a-InGaZnO4 (low density, 5.24 g/cc), Zn atom (bonded to 4 O; 3.09 Å from the defect) at an O vacancy holding one H (charge -1; as H on metal; the missing O was bonded to 2 Ga and 1 Zn; nearest metals Ga at 1.8 Å, Zn at 2.0 Å, Ga at 2.8 Å, Zn at 3.1 Å and Zn at 3.6 Å) | r²SCAN (remark: not checked against measurements; a learned potential made the glass; it may ionize in a larger cell; metals trap two of the electrons, and in HSE06 such forms are almost never as stable as charge +1; without the cell's charged background, about 0.2 eV higher per unit of positive charge; with the core hole its sign may differ) | Zn 1s XPS binding energy shift (initial-state approximation) referenced to the mean of all Zn sites in the defect-free film: 0.20 eV | initial-state ΔBE(Zn 1s) vs. the same atom without the defect: 0.02 eV
amorphous Ga-Zn oxide (Ga:Zn = 1:2), Zn atom (bonded to 4 O; 3.90 Å from the defect) at an O vacancy (charge 0; the missing O was bonded to 1 Ga and 2 Zn; nearest metals Zn at 1.4 Å, Ga at 1.5 Å, Zn at 2.2 Å, Ga at 3.2 Å and Ga at 3.5 Å) | r²SCAN (remark: not checked against measurements; a learned potential made the glass; with the core hole its sign may differ) | Zn 1s XPS binding energy shift (initial-state approximation) referenced to the mean of all Zn sites in the defect-free film: 0.04 eV | initial-state ΔBE(Zn 1s) vs. the same atom without the defect: 0.00 eV
amorphous In-Zn oxide (In:Zn = 1:3), Zn atom (bonded to 4 O; 2.47 Å from the defect) at interstitial H (charge +1; as a hydroxyl; nearest metals Zn at 2.5 Å, Zn at 2.5 Å, Zn at 2.6 Å, Zn at 2.6 Å and Zn at 2.6 Å) | r²SCAN (remark: not checked against measurements; a learned potential made the glass; includes a lasting rearrangement of the glass; without the cell's charged background, about 0.2 eV higher per unit of positive charge; with the core hole its sign may differ) | Zn 1s XPS binding energy shift (initial-state approximation) referenced to the mean of all Zn sites in the defect-free film: -0.15 eV | initial-state ΔBE(Zn 1s) vs. the same atom without the defect: 0.12 eV
amorphous Ga-Zn oxide (Ga:Zn = 1:5), Zn atom (bonded to 3 O; 2.81 Å from the defect) at an O vacancy (charge 0; the missing O was bonded to 1 Ga and 2 Zn; nearest metals Ga at 1.6 Å, Zn at 1.7 Å, Zn at 2.4 Å, Zn at 2.8 Å and Zn at 2.8 Å) | r²SCAN (remark: not checked against measurements; a learned potential made the glass; with the core hole its sign may differ) | Zn 1s XPS binding energy shift (initial-state approximation) referenced to the mean of all Zn sites in the defect-free film: 1.34 eV | initial-state ΔBE(Zn 1s) vs. the same atom without the defect: 0.09 eV